Computed values

| crystal | symmetry | case | functional | result |
|---|---|---|---|---|
| NbScBa2O6 | P4/mmm, no. 123 | P4/mmm order with 67% unlike pairs | PBEsol | mass per unit volume 6.106 g/cc; average nearest-neighbor distance ⟨d_NN⟩ 2.179 Å |
| ZrHf3N4 | Cmmm, no. 65 | - | MACE-MPA-0 (machine-learned potential) | cell volume per atom 12 Å^3/atom |